Computed values

CaMgAu2Ga intermetallic in #119, Mössbauer signal from 197Au nuclei
functional: DFT (r2SCAN)
Au quadrupole splitting: -2.41 mm/s
Au-site Vzz: -20.1 ×10²¹ V/m²
EFG asymmetry (Au): 0.92